DFT results

With MACE-MPA-0 (machine-learned potential), we obtain for orthorhombic GeTeS4 in Cmmm a formation energy of 0.13 eV per atom.
Calculations on orthorhombic YSc3InN5 in Imm2 with MACE-MPA-0 (machine-learned potential) yield a formation energy of -1.43 eV per atom.
Calculations on Ru2CoNiAl4 in R-3m with DFT-PBEsol (remark: doubtful: it includes the strain energy of another functional's geometry) yield a formation energy of -0.66 eV per atom.
Calculations on hexagonal CsTaTe3 in P63/mmc with DFT-PBE (remark: doubtful: it includes the strain energy of another functional's geometry) yield a formation energy of -0.60 eV per atom.
With DFT-PBEsol, we obtain for cubic HfMn in Pm-3m a formation energy of -0.14 eV per atom.
With rSCAN, we obtain for tetragonal Ba2TiSnO6 in P4/mmm (remark: doubtful: it includes the strain energy of another functional's geometry) a formation energy of -2.99 eV per atom.
Calculations on Li2VNbO6 in R3 with revPBE yield a formation energy of -2.37 eV per atom.
With MACE-MPA-0 (machine-learned potential), we obtain for hexagonal CSiO4 in P-6m2 a formation energy of -1.80 eV per atom.
Calculations on Pb4Te3S in Cmmm with DFT-PBE yield a formation energy of -0.23 eV per atom.
With PET-OMAD-S (machine-learned potential), we obtain for rhombohedral TiNbCSi in R3m a formation energy of -0.70 eV per atom.
With TPSS, we obtain for tetragonal Pt6InAs in P4/mmm (remark: doubtful: it includes the strain energy of another functional's geometry) a formation energy of -0.20 eV per atom.
With DFT (LDA), we obtain for rhombohedral Cr2Te3 in R-3 a formation energy of -0.10 eV per atom.
Calculations on hexagonal LiCNS in P63mc with DFT-PBE yield a formation energy of -0.39 eV per atom.
With DFT-PBEsol, we obtain for trigonal Sr2SnMnO6 in P-3m1 (remark: not the ground state) a formation energy of -2.18 eV per atom.
With SevenNet-0+D3(BJ) (machine-learned potential), we obtain for hexagonal In2GaAlS6 in P-6m2 a formation energy of -0.75 eV per atom.
Calculations on Ca2TiSnO6 in P4/mmm with DFT-PBEsol yield a formation energy of -2.69 eV per atom.
With DFT-PBEsol, we obtain for orthorhombic ordered W0.5Mo0.5Si2 in Cmme a formation energy of -0.53 eV per atom.
Calculations on AlGaSbAs in Cm with DFT (r2SCAN) yield a formation energy of -0.35 eV per atom.
Calculations on Zr2Ta3N5 in I4/mmm with PET-OMat-S (machine-learned potential) yield a formation energy of -1.26 eV per atom.
With DFT (r2SCAN), we obtain for trigonal ordered Ga0.625Al0.375Se in P3m1 (remark: doubtful: it includes the strain energy of another functional's geometry) a formation energy of -0.75 eV per atom.
Calculations on trigonal Hf3ZrNb2N6 in P3m1 with DFT (LDA) (remark: doubtful: it includes the strain energy of another functional's geometry) yield a formation energy of -1.91 eV per atom.
Calculations on trigonal PbHf2SiO8 in P3m1 with DFT-PBEsol yield a formation energy of -2.36 eV per atom.
Calculations on monoclinic SnGe4Pb in C2 with DFT-PBEsol yield a formation energy of 0.17 eV per atom.
With DFT (r2SCAN), we obtain for In3GaAs2Sb2 in Cm a formation energy of -0.30 eV per atom.